First-principles data

Formula	Space group	System	Theory	Remark	Result
ReWMo$_2$S$_8$ (rhenium tungsten molybdenum sulfide)	P-6m2	-	PBE+D3(BJ)	-	mean density of states in a window of roughly ±0.4 eV centred on E$_F$ 0.251 states/eV per atom
intermetallic Ag$_5$CuSn$_2$	P2$_1$/m	-	PBE	-	mean density of states in a window of roughly ±0.4 eV centred on E$_F$ 0.253 states/eV per atom
Hf$_2$WVO$_8$ (hafnium tungsten vanadium oxide)	Cmmm	+2% isotropic strain within the (100) plane	PBEsol	-	mean density of states in a window of roughly ±0.4 eV centred on E$_F$ 0.498 states/eV per atom; spin polarization ratio near the Fermi energy 59.58 %; largest on-site spin moment 1.738 Bohr magnetons; E(ε) − E(0) 14.22 meV atom⁻¹; mean in-plane normal stress in the tension-positive convention 9.276 GPa
Co$_8$SiGe$_3$	Imm2	-	PBE	-	mean density of states in a window of roughly ±0.4 eV centred on E$_F$ 1.107 states/eV per atom
TaW$_2$MoTe$_8$ (tantalum tungsten molybdenum telluride)	Pmm2	-	rev-vdW-DF2	-	mean density of states in a window of roughly ±0.4 eV centred on E$_F$ 0.415 states/eV per atom
NbWMo$_2$Te$_8$ (niobium tungsten molybdenum telluride)	P-6m2	-	rVV10	-	mean density of states in a window of roughly ±0.4 eV centred on E$_F$ 0.286 states/eV per atom
intermetallic Ba$_{10}$InAl$_{10}$Sn	Pmm2	-	PBE	-	mean density of states in a window of roughly ±0.4 eV centred on E$_F$ 0.539 states/eV per atom
Hf$_2$ZrNbS$_8$ (hafnium zirconium niobium sulfide)	P-4m2	-	r²SCAN	doubtful	mean density of states in a window of roughly ±0.4 eV centred on E$_F$ 0.302 states/eV per atom